Simulation summary

1. α-cristobalite SiO2(101) with 4.9 F per nm², ligand transfer F* + Al(CH3)3 → CH3* + AlF(CH3)2, which hands CH3 to a top Si atom (originally bonded to 3 O and 1 F), 1.63 nm² cell: transition-state theory on rev-vdW-DF2//r2SCAN+rVV10 (remark: r2SCAN+rVV10 missed its lab check on barriers; a higher saddle may lie on the way) log10 of the gas-surface reaction rate per open site in s⁻¹ at 1 Torr and 150 °C, gas phase as the initial state -3.9, log10 of the gas-surface reaction rate per open site in s⁻¹ at 1 Torr and 250 °C, gas phase as the initial state -3.3, log10 of the gas-surface reaction rate per open site in s⁻¹ at 1 Torr and 350 °C, gas phase as the initial state -2.8, log10 of the kinetic constant in s⁻¹ for the adsorbed molecule passing over the barrier at 150 °C 4.0, log10 of the kinetic constant in s⁻¹ for the adsorbed molecule passing over the barrier at 250 °C 5.4, log10 of the kinetic constant in s⁻¹ for the adsorbed molecule passing over the barrier at 350 °C 6.3
2. H-terminated Si(111) (one H per surface Si atom), etch step (*Si)3Si• + CH3Cl(g) → (*Si)3SiCl + CH3(g) (the dangling bond taking Cl from CH3Cl), simulation cell of 1.15 nm²: transition-state theory on HSE06-D3(BJ)//r2SCAN+rVV10 with a CCSD(T) cluster correction (remark: this method missed its lab check on barriers; semilocal DFT tends to lower or remove radicals' barriers) log10 of the elementary-step rate per free surface site in s⁻¹ from the gas at p = 1 Torr and T = 25 °C -2.3, log10 of the elementary-step rate per free surface site in s⁻¹ from the gas at p = 1 Torr and T = 250 °C 0.3, log10 of the elementary-step rate per free surface site in s⁻¹ from the gas at p = 1 Torr and T = 600 °C 1.9, log base 10 of the per-second reaction rate constant of the adsorbed species at 25 °C 3.8, log base 10 of the per-second reaction rate constant of the adsorbed species at 250 °C 7.5